First-principles data

Task: estimate the r2SCAN meta-GGA result for LaSiZr (space group P4/nmm).
Answer: ρ 5.64 g cm⁻³, atomization energy per atom 5.41 eV per atom and Fermi-level density of states 0.797 per eV per atom

Task: estimate the r2SCAN meta-GGA result for perovskite CsCaH3 (space group Pm-3m).
Answer: ρ 3.00 g cm⁻³ and atomization energy per atom 2.46 eV per atom

Task: estimate the r2SCAN meta-GGA result for CuLaSi (space group P63/mmc).
Answer: ρ 5.94 g cm⁻³, energy relative to competing phases -42 meV atom⁻¹, atomization energy per atom 4.84 eV per atom and Fermi-level density of states 0.28 per eV per atom

Task: estimate the r2SCAN meta-GGA result for InLaPt (space group P-62m).
Answer: ρ 10.35 g cm⁻³, energy relative to competing phases -62 meV atom⁻¹, atomization energy per atom 5.11 eV per atom and Fermi-level density of states 0.79 per eV per atom

Q: What does r2SCAN+rVV10 give for BaNaPtSr (space group P3m1)?
A: The ρ is 4.37 g cm⁻³, the energy relative to competing phases is 55 meV atom⁻¹, the atomization energy per atom is 3.31 eV per atom and the Fermi-level density of states is 0.61 per eV per atom.

Task: estimate the r2SCAN+rVV10 result for AgISe3 (space group Pmna).
Answer: ρ 5.50 g cm⁻³, energy relative to competing phases -10 meV atom⁻¹ and atomization energy per atom 2.66 eV per atom

Q: What does r2SCAN meta-GGA give for Ni6Sn6Ta5 (space group Cm)?
A: The ρ is 10.50 g cm⁻³, the atomization energy per atom is 5.36 eV per atom and the Fermi-level density of states is 0.292 per eV per atom.

Task: estimate the r2SCAN meta-GGA result for As2Ni2Sr (space group I4/mmm).
Answer: ρ 6.46 g cm⁻³, energy relative to competing phases -10 meV atom⁻¹, atomization energy per atom 4.10 eV per atom and Fermi-level density of states 0.63 per eV per atom

Task: estimate the r2SCAN meta-GGA result for CHf4S (space group R3m).
Answer: ρ 11.87 g cm⁻³, energy relative to competing phases 29 meV atom⁻¹, atomization energy per atom 6.97 eV per atom and Fermi-level density of states 0.29 per eV per atom

Q: What does r2SCAN meta-GGA give for BaPdSb (space group P63/mmc)?
A: The ρ is 6.69 g cm⁻³, the energy relative to competing phases is -31 meV atom⁻¹, the atomization energy per atom is 3.91 eV per atom and the Fermi-level density of states is 0.71 per eV per atom.

Q: What does r2SCAN+rVV10 give for stannite Cu2SiTe4Zn?
A: The ρ is 5.80 g cm⁻³, the energy relative to competing phases is 9 meV atom⁻¹ and the atomization energy per atom is 3.30 eV per atom.
In experiments on Cu2SiTe4Zn (I-42m), the density is 5.77 g/cm³ (stannite, 300 K, X-ray).

Task: estimate the r2SCAN meta-GGA result for KYTh3As5 (space group R3m).
Answer: ρ 6.93 g cm⁻³, energy relative to competing phases 4 meV atom⁻¹, atomization energy per atom 5.19 eV per atom and Fermi-level density of states 0.20 per eV per atom

Task: estimate the r2SCAN meta-GGA result for As4Nb2Ta3 (space group Cm).
Answer: ρ 10.16 g cm⁻³, energy relative to competing phases 9 meV atom⁻¹, atomization energy per atom 6.01 eV per atom and Fermi-level density of states 0.31 per eV per atom

Q: What does r2SCAN meta-GGA give for F7YZr (space group P21)?
A: The ρ is 3.73 g cm⁻³, the energy relative to competing phases is 19 meV atom⁻¹ and the atomization energy per atom is 6.00 eV per atom.

Q: What does r2SCAN meta-GGA give for Th2Au (space group I4/mcm)?
A: The ρ is 13.08 g cm⁻³, the energy relative to competing phases is -13 meV atom⁻¹, the atomization energy per atom is 5.56 eV per atom and the Fermi-level density of states is 1.14 per eV per atom.

Q: What does DFT (PBE) give for AuBa (space group Cmcm)?
A: The ρ is 8.06 g cm⁻³, the energy relative to competing phases is 5 meV atom⁻¹, the atomization energy per atom is 3.21 eV per atom and the Fermi-level density of states is 0.73 per eV per atom.